Computed values

With r2SCAN, we obtain for Mo₂N deposited on ZnTe(110) an areal energy density of the interface of 0.99 J/m2.

With r²SCAN+rVV10, we obtain for Cmcm ScGe2(021) on P-3m1 MgI2(01-11) a minimum interfacial distance of 2.75 Å and an interface dipole potential of -0.18 eV.

With r²SCAN+rVV10 with HSE06 band edges, we obtain for the Ca₂ZnN₂(001)/InGaAs₂(100) [zincblende (110)] heterojunction a valence band lineup (film measured from the substrate) of 0.29 eV and a conduction band lineup (film measured from the substrate) of 1.33 eV.

Calculations on trigonal SiO₂(01-11)/Ti(10-10) with r²SCAN+rVV10 (remark: an idealized interface; this method failed its lab check) yield an inverse interfacial capacitance density at fixed ionic positions of -1.6 m²/F and an interface contribution to EOT (frozen ions) of -0.6 Å.

With r²SCAN with hybrid band edges, we obtain for the interface between a-Al₀.₉B₀.₁O₁.₂₉N₀.₁₄ and GaN (remark: a learned potential made the glass) a hole barrier height of 0.908 eV.

Calculations on Nb₂B₃(010)/AlP(110) with r²SCAN+rVV10 (remark: this method failed a lab check: work of separation) yield a W_sep of 2.79 J/m2.

Calculations on TiN(001) on Ta-ended Ta2N(0001) (ε-Fe2N structure) with r²SCAN+rVV10 yield an interlayer distance at the interface of 2.03 Å.

With r²SCAN+rVV10 with HSE06 band edges, we obtain for the NbS₂/MoSe₂ monolayer junction (remark: this method failed a lab check: a barrier's change between two contacts, against spectra) an n-SBH of 1.754 eV and a p-SBH of 0.051 eV.

With r²SCAN with HSE06 band edges, we obtain for VGe2 on Ge(110) an n-SBH of 0.68 eV and a p-SBH of -0.03 eV.

Calculations on Pt₃Pb deposited on Si(100) with r²SCAN with HSE06 band edges (remark: this method failed its lab check) yield an n-SBH of 0.62 eV and a p-SBH of 0.50 eV.

With dielectric-dependent PBE0, we obtain for amorphous Sn0.7La0.3O1.85 on InAs (remark: a learned potential made the glass; this method failed its lab check) a computed band gap of the dielectric of 3.846 eV.

As measured, Fe on Al2O3 has a work of adhesion of 0.81 J/m² (polycrystal, solid metal, sintered at 1000 C in H2). Calculations on a film of Fe(110) on Al₂O₃(100) (β-gallia type) with r²SCAN+rVV10 (remark: this method failed a lab check: a work of adhesion's change between two substrates) yield a W_sep of 0.79 J/m2, a W_ad (capped at 2γ_metal) of 0.79 J/m2 and an equilibrium contact angle of 136 deg.

Calculations on the Bi₄Ge₃O₁₂(100)/MgIn₂S₄(100) heterojunction with r²SCAN+rVV10 with HSE06 band edges yield a valence band lineup (film measured from the substrate) of -0.48 eV.

With r²SCAN+rVV10, we obtain for MnPt(110)/Se(10-10) (remark: this method failed a lab check: work of separation) a W_sep of 1.75 J/m2.

With r²SCAN+rVV10, we obtain for a film of Rh(111) on rhombohedral trifluoride-type AlF₃(11−20) an interlayer distance at the interface of 2.47 Å.

With r²SCAN+rVV10, we obtain for Pt3Sn(111) on MgF2(110) (rutile structure) an interlayer distance at the interface of 2.39 Å.

With r2SCAN, we obtain for V deposited on ZnTe(001) an areal energy density of the interface of 0.76 J/m2.

With r²SCAN with HSE06 band edges, we obtain for PtW on a-Al₂O₃ (remark: a learned potential made the glass; doubtful) a p-SBH of 3.676 eV.

Calculations on the interface between a-La₀.₉Sr₀.₁O₁.₄₅ and Si with dielectric-dependent PBE0 (remark: a learned potential made the glass; this method failed its lab check) yield a computed band gap of the dielectric of 4.708 eV.

With r²SCAN+rVV10 with HSE06 band edges, we obtain for a ZrSeS/Mo₀.₇₅W₀.₂₅S₂ heterobilayer a conduction band lineup (top layer measured from the bottom layer) of -0.749 eV.

Experimentally, Al on Al2O3 has a Schottky barrier for electrons of 2 eV (passive film grown on the metal, in electrolyte, internal photoemission). With r²SCAN+rVV10 with HSE06 band edges, we obtain for Al(111) on a rhombohedral Al₂O₃(0001) substrate (remark: this method failed a lab check: a barrier's change between two metals on one substrate) an n-SBH of 4.10 eV and a p-SBH of 4.10 eV.

Calculations on a film of Mo(110) on β-YF3-type YF₃(111) with r²SCAN+rVV10 yield an interlayer distance at the interface of 2.18 Å.

Calculations on Zr₂Ni(101) on an AlN(10-10) substrate with r²SCAN+rVV10 with HSE06 band edges (remark: this method failed a lab check: a barrier's change between two metals on one substrate) yield an n-SBH of 2.23 eV and a p-SBH of 3.41 eV.

Calculations on the Ge₄As₂Te₇(0001)/rhombohedral LaAlO₃(0001) heterojunction with r²SCAN+rVV10 with HSE06 band edges yield a valence band lineup (film measured from the substrate) of 2.91 eV.

With r²SCAN+rVV10, we obtain for LaSe(100)/SnSb₂Te₄(0001) a minimum interfacial distance of 3.24 Å and an interface dipole potential of -1.96 eV.

Calculations on La deposited on c-BN(001) with r²SCAN with HSE06 band edges (remark: this method failed its lab check) yield an n-SBH of 4.42 eV and a p-SBH of 1.36 eV.

Calculations on Na₂HgO₂(001)/Cu₂MgSiSe₄(110) with r²SCAN+rVV10 yield a W_sep of 0.53 J/m2, a minimum interfacial distance of 1.91 Å and an interface dipole potential of -1.90 eV.

Calculations on RbLuS₂(0001)/CeO₂(111) with r²SCAN+rVV10 yield a W_sep of 0.45 J/m2, a minimum interfacial distance of 3.23 Å and an interface dipole potential of -3.21 eV.

With r²SCAN+rVV10, we obtain for Pnma TiB(001) on R-3m Tl2O(0001) (remark: this method failed a lab check: work of separation) a W_sep of 1.25 J/m2.

Calculations on the AlGaAs₂(100) [zincblende (110)]/ZnGa₂Te₄(100) heterojunction with r²SCAN+rVV10 with HSE06 band edges yield a valence band lineup (film measured from the substrate) of 0.03 eV and a conduction band lineup (film measured from the substrate) of 0.24 eV.

Calculations on the interface between a-Ba₀.₈Ti₀.₂O₁.₂ and GaN with r2SCAN (remark: a learned potential made the glass) yield a gate dielectric density of 4.785 g/cc and an insulator's high-frequency relative permittivity ε_∞ of 3.416.

With r²SCAN+rVV10 with HSE06 band edges, we obtain for Mo₂C(101) on a tetragonal ZrO₂(101) substrate (remark: this method failed a lab check: a barrier's change between two metals on one substrate) an n-SBH of 1.91 eV and a p-SBH of 3.78 eV.